Computed values

1. amorphous InGaZnO4 of low density (5.24 g/cm³), O atom (bonded to 2 In and 1 Ga; 3.00 Å from the defect) at an O vacancy (charge +2; the missing O was bonded to 1 In and 2 Ga; nearest metals Ga at 1.9 Å, Ga at 2.2 Å, In at 2.7 Å, Ga at 3.2 Å and Zn at 3.5 Å): LAK on r2SCAN geometries (remark: such values missed their lab check; a learned potential made the glass) ¹⁷O C_Q 5.09 MHz
2. Ru (space group P6<sub>3</sub>/mmc, #194), neutral monovacancy: PBEsol on r2SCAN geometries (remark: not checked against measurements) formation energy 3.04 eV
3. product complex of the gas-phase reaction CH3CH2SH + Si(OH)3(Si(OH)3) → SiH(OH)3 + Si(OH)3(SCH2CH3), singlet; second reactant: a molecular model of an oxygen vacancy, which is an Si-Si bond; surface modeled: silica: PBE0-D3(BJ)//ωB97X-D3(BJ) (remark: not checked against measurements) enthalpy change from the free reactants at 298 K -121.6 kJ/mol
4. MgO (space group Fm-3m), B on Mg's site, charge +1, B relaxed off the site, no free-carrier scattering, 1e20 defects/cm³, 300 K, relaxation-time approximation: HSE06 (partly with r2SCAN force constants) + T-matrix and Boltzmann transport (remark: the same calculation in r2SCAN missed its lab check on dopants that give free carriers; the defect's scattering is probably a little low) cut-off frequency below which phonon modes account for 50% of the lattice heat conduction 5.1 THz, phonon mean free path at 50% cumulative thermal conductivity 38 nm
5. amorphous SiO<sub>2</sub> with 4.1 OH/nm², band of the Si-O stretch of O bonded to two Si (mixed with the O-Si stretch of SiH3 bonded to O; umbrella of SiH3 bonded to O; one mode per cell) at the reacting site before the step O-H* + O-SiH3* → (O)2SiH2* + H2 (earlier: SiH3(NiPr2) binds at O-H and loses NiPr2 as HNiPr2), cell area 1.5 nm²: DFT-PBEsol (remark: one small patch, and a learned potential made the glass) avg. bond length (stretching bonds) 1.643 Å
6. TiN(001)/a-Ta<sub>2</sub>O<sub>5</sub>/TiN(001) MIM structure, mean line of the regular Ti atoms inside the electrode in a stack: LAK ΔSCF on r2SCAN geometries (remark: one small model of the interface) XPS binding energy of Ti 2p3/2 with respect to the Fermi level, calibrated to a single experimental line 454.99 eV
7. isolated slab with 8 metal-atom layers built from bulk ferroelectric Pca21 ZrO<sub>2</sub> in the (101) orientation, polar direction c, N-for-O substitution on the positive side and F-for-O on the negative side, each at 1 per 37 Å²: r2SCAN+rVV10 (remark: not checked against measurements) vertical distance from cation layer 1 to cation layer 2, counted from the surface with positive bound charge 1.333 Å, vertical distance from cation layer 2 to cation layer 3, counted from the surface with positive bound charge 1.999 Å, vertical distance from cation layer 3 to cation layer 4, counted from the surface with positive bound charge 1.787 Å, vertical distance from cation layer 4 to cation layer 5, counted from the surface with positive bound charge 1.859 Å, vertical distance from cation layer 5 to cation layer 6, counted from the surface with positive bound charge 1.796 Å, vertical distance from cation layer 6 to cation layer 7, counted from the surface with positive bound charge 1.938 Å
8. gaseous SiMe(OH)2, name: dihydroxo(methyl)silicon: ωB97M-V//ωB97X-D3(BJ) Si 3p character of the vertically ionized orbital 41 %, Si 3s character of the vertically ionized orbital 21 %, O 2p character of the vertically ionized orbital 18 %, C 2p character of the vertically ionized orbital 7 %, hole-orbital weight outside the occupied free-atom shells (vertical ionization) 7 %, RMS radius of the vertically ionized orbital 1.7 Å
9. adsorbate-free TiN(100), ordered monolayer of the sulfonic acid C12H26O3S (R-SO3H → RSO3* + ½ H2, R = dodecyl), Γ = 3.74 molecules nm⁻², 1/cell: optB88-vdW on rev-vdW-DF2 geometries (remark: not checked against measurements; noisy by about 0.05 eV) work function of the bare surface 3.20 eV
10. an isolated pair of neutral Ir and Tl atoms, lowest electronic state found, relative to the separate atoms: scalar-relativistic r2SCAN (remark: not checked against measurements; lacks spin-orbit coupling, which matters here) pair potential V(r) at r = 1.2 Å 149.3 eV, pair potential V(r) at r = 1.3 Å 96.51 eV, pair potential V(r) at r = 1.4 Å 62.13 eV, pair potential V(r) at r = 1.5 Å 39.67 eV, pair potential V(r) at r = 1.6 Å 24.99 eV, pair potential V(r) at r = 1.8 Å 9.030 eV
11. bare rutile SnO2(110), ordered monolayer of the phosphonic acid C18H39O3P (R-PO(OH)2 → RPO3H* + H*, R = octadecyl, H* on a surface anion), Γ = 4.66 molecules nm⁻², 2/cell: BEEF-vdW on rev-vdW-DF2 geometries (remark: not checked against measurements; sensitive to the slab's thickness; not every molecule is bonded to the surface; protons moved, so the layer isn't quite the equation's product) energy of reaction per attached molecule starting from the unfunctionalised substrate and the gas (negative if downhill) -3.07 eV
12. amorphous Nb2O5, one Ne atom, at one cell's bottleneck, in a ring of 7 Nb and 7 O atoms, centred 1.89 Å from the nearest atom of the undisturbed glass, closest contact Ne to O 2.26 Å, at the transition state: r2SCAN+rVV10 (remark: a learned potential made the glass) highest harmonic vibrational wavenumber of the guest in the rigid glass 360 cm-1, 2nd highest harmonic normal-mode frequency of the gas species with the glass network fixed 260 cm-1
13. gas-phase protolysis CoCp2 + CH3OH → Co(CH3O)Cp + CpH: transition-state theory with Eckart tunneling on PBE0-D3(BJ)//ωB97X-D3(BJ) (remark: the same calculation in ωB97M-V missed its lab check on rates; needs a change of spin, so may be far slower) log10 k<sub>inf</sub> (quartet channel, T = 100 °C, k<sub>inf</sub> in cm3 molecule-1 s-1) -21.6, log10 k<sub>inf</sub> (quartet channel, T = 200 °C, k<sub>inf</sub> in cm3 molecule-1 s-1) -19.8, log10 k<sub>inf</sub> (quartet channel, T = 300 °C, k<sub>inf</sub> in cm3 molecule-1 s-1) -18.6, log10 k<sub>inf</sub> (quartet channel, T = 400 °C, k<sub>inf</sub> in cm3 molecule-1 s-1) -17.7
14. hcp Ru(0001) / about 10 Å of melt-quenched Ta / hcp Ru(0001) junction, best of 3 small samples by total energy, bottom/middle/top order, close-packed rows ∥ close-packed rows: r2SCAN + Landauer transport (remark: this method missed its lab check on sharp joins of pure metals; a learned potential made the glass) resistance–area product (RA) 2.16 fΩ m², mean electron reflection probability 78.5 %, Landauer conductance per unit cross-sectional area 0.3635 ×10¹⁵ S/m²
15. the gas-phase insertion Pt(MeCp)(CH3)3 + SiH2 → Pt(SiH2CH3)(MeCp)(CH3)2: transition-state theory with Eckart tunneling on r2SCAN-D4//ωB97X-D3(BJ) (remark: the same calculation in ωB97M-V missed its lab check on rates; a lower saddle may exist; may be far slower at low pressure) log₁₀[k<sub>∞</sub>(100 °C)/(cm³ molec⁻¹ s⁻¹)] -11.9, log₁₀[k<sub>∞</sub>(200 °C)/(cm³ molec⁻¹ s⁻¹)] -12.5, log₁₀[k<sub>∞</sub>(300 °C)/(cm³ molec⁻¹ s⁻¹)] -12.9, log₁₀[k<sub>∞</sub>(400 °C)/(cm³ molec⁻¹ s⁻¹)] -13.1
16. the gas-phase ion-pair formation e⁻ + SiHClBrI → SiHClI⁺ + Br⁻ + e⁻: B2GP-PLYP-D3(BJ)//ωB97X-D3(BJ) (remark: not checked against measurements) thermochemical threshold at 0 K 8.09 eV
17. Al2O3 on cation-terminated In0.5Ga0.5As(001), O atom (bonded to 3 Al at 1.76 to 1.90 Å; 4.1 Å from the defect's centre; 2.8 Å into the amorphous Al2O3 from the interface) at an O vacancy (charge 0; 5.8 Å into the amorphous Al2O3 from the interface) in a stack: PBEsol ΔSCF on HSE06 geometries (remark: atoms' shifts narrowly missed their lab check; one small model of the interface; the alloy is an ordered stand-in) O 1s BE shift vs. the same atom without the defect 0.05 eV, initial-state part of the defect-induced O 1s BE shift (same atom, with vs. without the defect) 0.05 eV, contribution of final-state screening to the oxygen 1s XPS shift compared with the same atom without the defect 0.00 eV
18. atom of chlorine bound to the Si-terminated (112) face of tetragonal WSi<sub>2</sub> already covered with 14.5 extra silicon atoms per square nanometer, surface cell area 1.24 nm²: rev-vdW-DF2 (remark: this method missed its lab check on clean surfaces; the surface itself rearranges; the search may have missed a lower arrangement of the layer) ΔE<sub>ads</sub> (negative for stable adsorption) -3.84 eV, adsorption energy relative to that on the clean surface (positive = destabilized) -0.02 eV
19. amorphous InGaZnO_x (In/Ga/Zn molar ratio 3/1/2), 12 Ga atoms, quenched structure 7, no defects: r2SCAN with semicore states (remark: such values missed their lab check; a learned potential made the glass) average magnitude of the ⁷¹Ga quadrupole coupling constant C_Q over all Ga atoms 16.1 MHz, mean absolute ⁷¹Ga quadrupolar coupling constant C_Q over the 9 sites coordinated by 4 O atoms 15.8 MHz, mean absolute ⁷¹Ga quadrupolar coupling constant C_Q over the 3 sites coordinated by 5 O atoms 17.1 MHz
20. anatase TiO<sub>2</sub> supercell of 8 formula units with 1 Mg and 2 Sb substituting for Ti, most favorable arrangement found, P2 symmetry, no external stress: DD-PBE0 on r2SCAN+rVV10 geometries (remark: not checked against measurements) calculated E<sub>gap</sub> 4.14 eV
21. monoclinic (P21/c) HfO2 with Sr on 3.12% of the cation sites and compensating vacancies on 1.56% of the O sites, clamped to the polar phase's (001) plane at -2% biaxial strain, in its own lowest orientation, one quasi-random Hf31SrO63 cell: r2SCAN+rVV10 mean Born effective charge on Sr atoms 2.70 e, mean Born effective charge on Hf atoms 5.12 e, mean Born effective charge on O atoms -2.56 e
22. gas-phase dissociative ionization e⁻ + SnMe(SiH3) → SnMe + SiH3⁺ + 2 e⁻: CCSD(T)//ωB97X-D3(BJ) (remark: not checked against measurements) thermochemical threshold at 0 K 10.27 eV
23. polar o-Hf<sub>0.5</sub>Zr<sub>0.5</sub>O<sub>2</sub> co-doped on the cation sublattice with La (6.25%) and Ta (6.25%), single-domain (001) epitaxial film at 0% in-plane biaxial strain, single Hf<sub>14</sub>Zr<sub>14</sub>La<sub>2</sub>Ta<sub>2</sub>O<sub>64</sub> SQS, 1 ∥ long axis, 3 ∥ polarization defined relative to the fluorite phase: DFT-r2SCAN (remark: not checked against measurements) e33 piezoelectric coefficient -1.55 C m⁻², e31 piezoelectric coefficient -2.28 C m⁻², e32 piezoelectric coefficient -1.66 C m⁻², e15 piezoelectric coefficient -0.35 C m⁻², e24 piezoelectric coefficient 0.69 C m⁻²
24. loss of one H atom from adsorbed BH<sub>2</sub>Br to the Mo(110) surface, leaving BHBr* and H*: harmonic transition-state theory on r2SCAN+rVV10//rev-vdW-DF2 (remark: the same calculation in rev-vdW-DF2 missed its lab check on barriers) log10(k<sub>f</sub>/s⁻¹) at 200 °C 8.7, log10(k<sub>f</sub>/s⁻¹) at 300 °C 9.6, log10(k<sub>f</sub>/s⁻¹) at 400 °C 10.2, log10 of the reverse rate constant in s⁻¹ at 300 °C, per site at unit coverages 7.7, log₁₀ of the surface reaction probability per collision from the gas phase at 300 °C 0.0